DFT (LDA) gives the (11-20) trigonal CsLiZrF6 surface (space group P312) (8.2 Å thick) a valence band maximum below the vacuum level of 7.00 eV.
DFT-r2SCAN gives Li_Mg in orthorhombic BaMgAg (space group Pnma) (site fraction 1/8) an a-axis lattice constant of 8.212 angstrom, a length of lattice vector b of 4.746 angstrom, a unit-cell edge length c of 9.538 angstrom and a change in cell volume per atom of 0.609 %.
DFT-r2SCAN gives Ir substituting for Pt (4-fold site) in Ca2Pt3PdAl4 (space group P-4m2) (1 in 12) an a-axis lattice constant of 4.274 angstrom, a unit-cell edge length c of 10.20 angstrom, an average distance from the impurity site to the 4 nearest atoms of 2.462 angstrom and a change in cell volume per atom of -0.418 %.
DFT-PBEsol gives Zn_Co in hexagonal SrCo2Al9 (space group P6/mmm) (site fraction 1/4) an energy of substitution of 2.89 eV.
r²SCAN+rVV10 gives orthorhombic Ca3PbMo2O10 (space group Pmm2) a formation enthalpy of -2.44 eV/atom.
DFT-r2SCAN predicts that V_Nb⁰ (site 3 of 5) in orthorhombic Nb12Al3Sn (space group Pmmm) (32-atom simulation cell) has an electronic density of states near the Fermi level (within about 0.4 eV) of 1.056 states/eV per atom.
DFT-HSE06 predicts that the (110) surface of TiMoSi4 (space group C2/m) (10.1 Å film) has an electronic density of states near the Fermi level (within about 0.2 eV) of 0.319 states/eV per atom.
DFT-PBEsol gives the (100) monoclinic TaMo10 surface (space group C2/m) (16.8 Å thick) a calculated band gap of 0.00 eV.
r²SCAN+D3(BJ)-ATM predicts that Rh_Ge (site 1 of 3) in triclinic CaGe2O5 (space group P-1) (site fraction 1/8) has an energy of substitution of 3.32 eV.
DFT-r2SCAN predicts that rhombohedral BaHfAs2 (space group R-3m) has a formation enthalpy of -1.28 eV/atom.
DFT-HSE06 gives trigonal Ta2Ti2Cu3 (space group P3m1) a formation enthalpy of 0.06 eV/atom.
DFT-HSE06 predicts that K5LiSb2 (space group R-3m) has a me* of 0.16 m_e.